Simulation summary

| crystal | symmetry | system | theory | remark | CBM effective mass [m₀] |
|---|---|---|---|---|---|
| Zn2Si2P3Sb | C2 | on the lattice of Zn2Si2As3Sb | hybrid DFT (HSE06) | - | 0.20 |
| O3-NaCoO2 | - | +1% uniaxial strain along [1-100], other dimensions held | GLLB-SC | doubtful | 1.44 |
| C2Cl3N | P21/c | at 1.5 GPa | rVV10 | - | 1.18 |
| Cd6TiO8 | Fm-3m | at 2 GPa | MGGAC | - | 0.24 |
| Sr2ScIn3O8 | R-3m | - | DFT (r2SCAN) | - | 0.34 |
| Ba2C3 | Pnnm | - | PBEsol+D3 | - | 0.89 |
| Ga5N2P2As | Imm2 | +1% uniaxial strain along [010] | DFT (r2SCAN) | - | 0.11 |
| LiSb3O4Br2 | Amm2 | +1% biaxial strain in the (100) plane | hybrid DFT (HSE06) | - | 0.52 |
| Sb4SSeTe4 | - | isolated sheet, +1% uniaxial strain along a shortest lattice vector | DFT-PBEsol | - | 0.11 |
| C7H5Br2NO2 | P-1 | - | HSE06+D3(BJ) | doubtful | 4.96 |
| C14H12N2O4 | P-1 | at 6 GPa | rVV10 | doubtful: two programs disagree under rVV10 | 3.47 |
| LiGa2PSe2 | I-4m2 | - | DFT-PBEsol | - | 0.15 |